WC predicts that a (100)-oriented surface of NbMo (P4/nmm) (thickness t = 9.0 Å) (remark: doubtful) has a density of states within about 0.2 eV of the Fermi level of 0.918 states/eV per atom. r2SCAN+rVV10 predicts that Pd<sub>2</sub>Ga<sub>2</sub>Al (P-3m1) has a density of states within about 0.2 eV of the Fermi level of 0.220 states/eV per atom. HSE06 predicts that a (100)-oriented surface of Co<sub>2</sub>Ge (Pnma) (thickness t = 4.9 Å) has a density of states within about 0.2 eV of the Fermi level of 0.163 states/eV per atom and a largest spin moment on one atom of 2.122 μB. HSE12 predicts that the (11-20) surface of BaSrZnAl (R3m) (4.5 Å film) has a density of states within about 0.2 eV of the Fermi level of 0.686 states/eV per atom. r2SCAN gives a (11-20)-oriented surface of CoPt<sub>2</sub>Cu<sub>2</sub> (R3m) (thickness t = 6.7 Å) a density of states within about 0.2 eV of the Fermi level of 0.574 states/eV per atom, a spin polarisation near the Fermi level of -32.36 % and a largest spin moment on one atom of 2.152 μB. PBEsol gives a (11-20)-oriented surface of In<sub>2</sub>AuCoSb<sub>2</sub> (R-3m) (thickness t = 8.9 Å) a density of states within about 0.2 eV of the Fermi level of 0.584 states/eV per atom. PBEsol gives the (110) surface of Co2PtNi2 (I4/mmm) (3.6 Å film) (remark: doubtful) a density of states within about 0.2 eV of the Fermi level of 1.457 states/eV per atom. PBEsol gives a (100)-oriented surface of BaMn<sub>2</sub>Ge<sub>2</sub> (I4/mmm) (thickness t = 6.0 Å) a density of states within about 0.2 eV of the Fermi level of 0.596 states/eV per atom, a spin polarisation near the Fermi level of 37.45 % and a largest spin moment on one atom of 2.562 μB. PBEsol predicts that a (110)-oriented surface of L21 ZrNi<sub>2</sub>In (thickness t = 8.8 Å) has a density of states within about 0.2 eV of the Fermi level of 0.714 states/eV per atom. HISS gives the (11-20) surface of YCuP (P-6m2) (7.8 Å film) a density of states within about 0.2 eV of the Fermi level of 0.560 states/eV per atom. PBEsol predicts that a (010)-oriented surface of Y<sub>5</sub>HfN<sub>6</sub> (C2/m) (thickness t = 10.1 Å) has a density of states within about 0.2 eV of the Fermi level of 0.256 states/eV per atom. HISS gives PtAg<sub>2</sub>Cu<sub>4</sub> (R3m) a density of states within about 0.2 eV of the Fermi level of 0.240 states/eV per atom. PBEsol gives Sr<sub>2</sub>Ca<sub>2</sub>Mg (I4/mmm) a density of states within about 0.2 eV of the Fermi level of 1.155 states/eV per atom. HSE06 gives a (001)-oriented surface of CoGa<sub>2</sub>Al<sub>6</sub> (Immm) (thickness t = 18.7 Å) a density of states within about 0.2 eV of the Fermi level of 0.288 states/eV per atom. PBEsol gives the (11-20) surface of VW3CN3 (P3m1) (5.7 Å film) a density of states within about 0.2 eV of the Fermi level of 0.557 states/eV per atom. PBEsol predicts that a (001)-oriented surface of ZrNb<sub>2</sub>Mo<sub>2</sub> (Cmcm) (thickness t = 9.3 Å) has a density of states within about 0.2 eV of the Fermi level of 1.149 states/eV per atom. LDA predicts that a (101)-cut slab of LaPd<sub>4</sub>In<sub>2</sub> (with a thickness of about 9 Å, orientation given in the ordered crystal's own axes) has a density of states within about 0.2 eV of the Fermi level of 0.494 states/eV per atom. HSE06 predicts that a (11-20)-cut slab of BaAuSn (~12 Å thick, outermost Sn replaced by Pb) has a density of states within about 0.2 eV of the Fermi level of 0.413 states/eV per atom. PBEsol gives a (100)-cut slab of YZrGe (with a thickness of about 8 Å, orientation given in the ordered crystal's own axes) a density of states within about 0.2 eV of the Fermi level of 1.041 states/eV per atom. SG4 predicts that TaNbInC (P-6m2) has a density of states within about 0.2 eV of the Fermi level of 0.420 states/eV per atom. r2SCAN gives a (101)-oriented surface of Fe<sub>5</sub>Co<sub>4</sub>Pd (P4/m) (thickness t = 10.4 Å) a density of states within about 0.2 eV of the Fermi level of 0.478 states/eV per atom and a largest spin moment on one atom of 3.248 μB. r2SCAN predicts that a (0001)-oriented surface of Fe<sub>3</sub>Pt (R-3m) (thickness t = 5.2 Å) has a density of states within about 0.2 eV of the Fermi level of 0.629 states/eV per atom, a spin polarisation near the Fermi level of -49.31 % and a largest spin moment on one atom of 3.109 μB. LDA gives a (11-20)-oriented surface of SrNiGe<sub>2</sub> (R-3m) (thickness t = 6.0 Å) (remark: doubtful) a density of states within about 0.2 eV of the Fermi level of 0.581 states/eV per atom. r2SCAN+rVV10 gives a (110)-oriented surface of Ti<sub>2</sub>MnIn (P4/mmm) (thickness t = 6.4 Å) a density of states within about 0.2 eV of the Fermi level of 0.651 states/eV per atom.